Computed values

Task: estimate the a mean-field microkinetic model on optB88-vdW//rev-vdW-DF2 (worse than guessing on published processes) result for thermal ALD of TaSi2 on Si-terminated TaSi2(10-12) from Ta(CH3)3Cl2, then SiH2Cl2 (doses: 10 Pa for 2 s then 100 Pa for 10 s, with 5 s purges) (remark: this model missed its lab check; the model has no sink for the precursor's carbon, so any that stays limits growth; some by-products' volatility is assumed; saturation is unsure, as dense layers rebuild the surface; no growth of TaSi2; that may be false, as this functional puts deposition too far uphill).
Answer: net GPC (Si, 100 °C) 0.00 atoms/nm², net GPC (Ta, 100 °C) 0.00 atoms/nm², net GPC (Si, 200 °C) 0.00 atoms/nm², net GPC (Ta, 200 °C) 0.00 atoms/nm², net GPC (Si, 300 °C) 0.00 atoms/nm² and net GPC (Ta, 300 °C) 0.00 atoms/nm²

Q: What does a mean-field microkinetic model on optB88-vdW//rev-vdW-DF2 (worse than guessing on published processes) give for TiSi2 deposition by thermal ALD on (111)-oriented, silicon-terminated C54 TiSi2 exposed to TiCl4 and then SiH4 in each cycle (doses: 10 Pa for 2 s then 100 Pa for 10 s, with 5 s purges) (remark: this model missed its lab check; some by-products' volatility is assumed; saturation is unsure, as dense layers rebuild the surface; self-limited growth)?
A: The net GPC (Si, 300 °C) is 4.3 atoms/nm², the net GPC (Ti, 300 °C) is 2.2 atoms/nm², the net GPC (Si, 400 °C) is 4.6 atoms/nm² and the net GPC (Ti, 400 °C) is 2.3 atoms/nm².

Q: What does a mean-field microkinetic model on rev-vdW-DF2 (worse than guessing on published processes) give for WSi2 grown by thermal ALD on Si-terminated tetragonal WSi2(112) with sequential doses of W((CH3)3CN)2(N(CH3)2)2 and then SiH4 (doses: 10 Pa for 2 s then 100 Pa for 10 s, with 5 s purges) (remark: this model missed its lab check; growth from the precursor alone may be false; the model has no sink for the precursor's carbon, so any that stays limits growth; saturation is unsure, as dense layers rebuild the surface; no growth of WSi2, with solid Si3N4 favoured; that may be false, as this functional puts deposition too far uphill; not yet steady)?
A: The net GPC (Si, 200 °C) is 0.00 atoms/nm², the net GPC (W, 200 °C) is 0.00 atoms/nm², the net GPC (Si, 300 °C) is 0.00 atoms/nm² and the net GPC (W, 300 °C) is 0.00 atoms/nm².